First-principles data

At the r²SCAN+rVV10 level, one H2 molecule on free-standing monolayer 1H-MoS2 with two S vacancies, one in each face and as close as they can be (in its physisorption well) (remark: the molecule can also react with the sheet) shows a calculated zone-center energy gap in a periodic sheet of 79 atoms of 1.19 eV. According to HSE06-D3(BJ) on r²SCAN+rVV10 geometries, one H₂O molecule on a substrate-free single-layer h-BN nanosheet with a triangular N-centered tetravacancy lined by 6 O atoms in place of the original rim atoms (in its physisorption well) has a calculated zone-center energy gap in a periodic sheet of 68 atoms of 5.92 eV.